According to r2SCAN meta-GGA, YF3 (yttrium(III) fluoride) (No. 221) has a Fröhlich coupling constant α for electrons of 5.07, an electron-polaron binding energy Eb of 270 meV, an electron polaron effective mass of 2.7 m₀, a Fröhlich coupling constant α for holes of 15.5 and an average LO phonon energy of 49 meV. According to r2SCAN+SOC, AuMgO2 (No. 65) (remark: The undoped crystal's own electrons and holes change the coefficient by 10 μV/K or more up to 10²⁰ per cm³ at 300 K, up to 10²⁰ at 600 K and up to 10²¹ at 900 K, and the second set's often at heavier doping and lower temperature too. Those values, of which some even have their sign reversed, hang on the overlap, and on giving electrons and holes the same relaxation time. r2SCAN can close a real gap. HSE06 gives these bands a gap of 0.37 eV) has an intrinsic S at T = 300 K (DOS scattering model) of 83 uV/K, an intrinsic S at T = 600 K (DOS scattering model) of 49 uV/K and an intrinsic S at T = 900 K (DOS scattering model) of 39 uV/K. At the r2SCAN+U level, NiMnP2O7 (C2) shows a maximum phonon frequency of 1220 cm⁻¹, a highest LO phonon frequency at Γ of 1208 cm⁻¹, a centroid of the phonon DOS of 485 cm⁻¹, a ΘD from the first moment of the phonon DOS of 930 K, a largest frequency gap in the phonon band structure of 202 cm⁻¹ and a zero-point energy (ZPE) of 90.2 meV per atom. At the r2SCAN+SOC level, holes in AgHg2InSe4 (Cm) (remark: The undoped crystal's own electrons and holes change the coefficient by 10 μV/K or more up to 10¹⁹ per cm³ at 300 K, up to 10²⁰ at 600 K and up to 10²⁰ at 900 K, and the second set's often at heavier doping and lower temperature too. Those values, of which some even have their sign reversed, hang on the gap, and on giving electrons and holes the same relaxation time. r2SCAN usually makes a gap too narrow. HSE06 gives these bands a gap of 0.23 eV) shows a thermopower at 300 K for a doping level of 1e+18 cm⁻³ of -16 uV/K, a thermopower at 300 K for a doping level of 1e+19 cm⁻³ of 110 uV/K, a thermopower at 300 K for a doping level of 1e+20 cm⁻³ of 114 uV/K and a thermopower at 300 K for a doping level of 1e+21 cm⁻³ of 34 uV/K.